Computed values

unmodified GaN (10-10) surface, ordered monolayer of the carboxylic acid C12H22O2 (R-COOH → RCOO* + H*, R = undec-10-enyl, H* on a surface anion), Γ = 4.06 molecules nm⁻², 2/cell by BEEF-vdW on rev-vdW-DF2 geometries (remark: this kind of calculation missed its lab check; such changes were mostly too negative) => change in work function on coating (the step in the vacuum level, with no band bending) -0.59 eV